* Ag at the coincidence interface of Cu(111) with Ru(0001), one solute atom per 0.72 nm², matched at 13:12 surface cells, rotated by 16.1°, Ru strained by -2.7% and -2.7%: r2SCAN (remark: not checked against measurements; an idealized interface, with no sites tried inside the Ru; the conductor would break within itself first) free-surface segregation energy from a substitutional site in bulk Cu (negative if bound) (solute on the Cu fracture surface) -0.58 eV
* amorphous Si3N4 surface with 4.3 NH2 nm⁻² and 4.3 NH nm⁻², tricarbonyl(cycloheptatriene)molybdenum adsorbed on a full inhibitor layer of acetic acid (bound by AcOH + NH2* → C2H3O2* + NH3; 4.3 per nm²), less one molecule per cell,, simulation cell cross-section 1.16 nm²: transition-state theory on r2SCAN+rVV10 (remark: not checked against measurements; one patch of a glass that a learned potential made; the slab has a lower form; with estimated vibrations) Arrhenius activation energy of molecular desorption (250 °C) 0.74 eV, log10 of the prefactor of molecular desorption in s⁻¹ (250 °C) 17.9, log10 of the rate constant of molecular desorption in s⁻¹ (150 °C) 9.0, log10 of the rate constant of molecular desorption in s⁻¹ (250 °C) 10.8, log10 of the rate constant of molecular desorption in s⁻¹ (350 °C) 11.9
* an isolated pair of neutral N and Sr atoms, lowest electronic state found, relative to the separate atoms: scalar-relativistic MP2 (remark: not checked against measurements; less sure, as one determinant describes the pair poorly) interaction energy (1 Å apart) 42.68 eV
* the aqueous cleavage of the Si-N bond of Si(OH)3-NH2 (a cluster model of silicon nitride) by acid hydrolysis with H3O⁺, 3 further explicit waters, etchant at 1 mol/L, associative path: ωB97M-V/SMD//B3LYP-D4 (remark: this method missed its lab check; in ωB97M-V/SMD it lies below a neighboring minimum, so is no barrier from that side) Gibbs energy of the second transition state relative to the separated reactants (H transfer, 25 °C) -3.0 kJ/mol
* monoclinic HfO2(-111) hydroxylated to 2.3 bridged and 2.3 terminal OH groups/nm², surface O atom (bonded to Hf, and to Hf of the adsorbate; accepting an H bond from O; level with the adsorbate-free surface's top heavy atom) beside the adsorbed product of the step O-Hf(NMe2)3* → O-HfH(NMe2)2* + MeN=CH2 (earlier: Hf(NMe2)4 binds at O-H and loses NMe2 as HNMe2), θ = 0.76 nm⁻²: r2SCAN+rVV10 (remark: the product may have lower forms) bond length O-Hf 2.07 Å, bond length O-Hf (to the adsorbate) 1.90 Å, hydrogen-bond length from H to its acceptor (accepted from O) 2.01 Å
* gas-phase dissociation Si(OMe)2(OtBu) → Si(OMe)(OtBu) + OCH3: r2SCAN-D4//ωB97X-D3(BJ) (remark: not checked against measurements) bond dissociation energy at 0 K 2.93 eV
* second transition state in the aqueous cleavage of the B-O bond of [B(OH)3-OSiH3]⁻ (a cluster model of borosilicate glass) by water, 3 further explicit waters, in pure water, dissociative path; at this point: B-O forms: ωB97M-V/SMD//B3LYP-D4 intrinsic atomic orbital charge on the central B 0.91 e, intrinsic atomic orbital charge on the leaving O -1.03 e, B-O Wiberg bond order (forming bond) 0.34
* reduced-density amorphous InGaZnO4 (ρ = 4.75 g cm⁻³), In atom (bonded to 4 O; to 5 O without the defect; 3.25 Å from the defect) at an O vacancy (charge +2; the missing O was bonded to 2 In and 1 Ga; nearest metals In at 2.2 Å, Ga at 2.3 Å, Zn at 2.8 Å and In at 3.3 Å): HSE06 on r2SCAN geometries (remark: such values missed their lab check, which had only other elements; a learned potential made the glass; includes a lasting rearrangement of the glass) quadrupole coupling C_Q of ¹¹⁵In 238 MHz